Computed values

formula	space group	theory	mean electron effective mass [m_e]
Cd5MgSSe2Te3	No. 8	GGA-PBE	0.08